Calculated properties

According to PBEsol, intermetallic MnFe₁₄Co (Cmmm, orthorhombic) has a total magnetic moment per atom of 2.1 μ_B/atom. According to LDA, Ni7Li3 (C2/m) has a total magnetic moment per atom of 0.2 μ_B/atom. At the LDA level, Ag2AlFeCl6I2 (P1) (spins alternating (010) planes) shows a total magnetic moment per atom of 0.0 μ_B/atom. According to r2SCAN, calcium iron silicide (CaFeSi₂) (Cmcm, orthorhombic) (on the lattice of CaFeGe2) has a total magnetic moment per atom of 0.0 μ_B/atom. At the r2SCAN level, barium tantalum chromium oxide (Ba₃Ta₂CrO₉) (P-3m1, trigonal) (-1% uniaxial strain along [0001]) shows a total magnetic moment per atom of 0.1 μ_B/atom. According to PBEsol, BaLaNiSbO₆ (Cm, monoclinic) (on the lattice of BaLaNiBiO6) has a total magnetic moment per atom of 0.2 μ_B/atom. According to HSE12s, rock salt neptunium monosulfide (+1.6% biaxial strain in the (001) plane) (remark: doubtful: the cells may be in different spin or electronic states, so their differences needn't come from the stated change) has a total magnetic moment per atom of 2.1 μ_B/atom. At the r2SCAN level, intermetallic Ir₃Co₄Rh (P4mm, tetragonal) shows a total magnetic moment per atom of 1.1 μ_B/atom.